Computed values

Task: estimate the HSE06+D3(BJ) result for an N vacancy with added F near the interface of h-BN on monolayer MoS2 (1.8 Å into the h-BN from interface 1) (remark: one site in one model; includes a wider rearrangement of the stack; its depth differs with its charge; not checked against measurements).
Answer: binding energy (positive if bound) relative to interstitial F 3.2 Å into the h-BN (Fermi level at the CBM of monolayer MoS2) 3.01 eV